r2SCAN on HSE06 geometries gives Si on B's site next to a vacancy of N in BN (F-43m) (charge +1, spin 1/2, about Cs symmetry, nucleus: B with 4 N at 1.54 to 1.57 Å, 2.54 Å from the atom with the most spin, mean of 2 alike) (remark: in a test radical the isotropic part was over 25% off the all-electron value) an isotropic ¹¹B hyperfine coupling constant of 5.65 MHz and a ¹¹B anisotropic hyperfine constant b (A∥ = a + 2b) of 0.86 MHz.